Computed values

r2SCAN molecular dynamics run on bare W(100) slab, one impact of a neutral 25 eV He atom, normal incidence, impact line 0.55 Å from a top W atom and 1.49 Å from another W atom 1.5 Å below the top, slab at 0 K (remark: one trajectory, not a mean) finished: greatest depth of the He (below the host's highest atom, negative above it) = -0.77 Å, closest approach of the projectile to any W atom = 1.04 Å, greatest recoil energy of any of the slab's W atoms = 1.23 eV